Simulation summary

Mo4Ta(0001) [R-3m, rhombohedral], 9.1 Å slab | SCAN (remark: doubtful: it includes the strain energy of another functional's geometry) | surface energy 3.02 J/m2